Simulation summary

We ran DFT-r2SCAN on a Ga atom (bonded to 5 O at 1.91 to 2.19 Å) in amorphous InGaZnO4 of low density (5.53 g/cm³) (defect-free, quenched sample 2) (remark: such values missed their lab check; a learned potential made the glass) and found that its C_Q (e²qQ/h) of ⁷¹Ga is 9.6 MHz and its quadrupolar asymmetry is 0.74.